Simulation summary

RPBE run on Ag at the Σ7 (321)[-111] symmetric tilt grain boundary in bcc Mo, 1.08 solute atoms per nm² (remark: the same calculation in r2SCAN missed its lab check) finished: minimum segregation energy over all sites, relative to the most stable bulk Mo site (negative if bound) = -0.84 eV